Simulation summary

Compound & Space group & Method & Result \\
\hline
Sc2In3NpSe6 & C2/m & r2SCAN+rVV10 & calculated band gap 0.7 eV \\
Li4CuCo5O12 & C2 & r2SCAN+U & average Li Bader charge 0.91 e; average Cu Bader charge 1.43 e; average Co Bader charge 1.55 e; average O Bader charge -1.07 e \\
BaNi$_2$Ge & Pmmn, orthorhombic & r²SCAN & average Ba Bader charge 1.17 e; average Ni Bader charge -0.37 e; average Ge Bader charge -0.43 e \\
Ti$_2$Ta$_8$Ir & C2/m, monoclinic & r²SCAN & magnetization M 0.0 μB per atom \\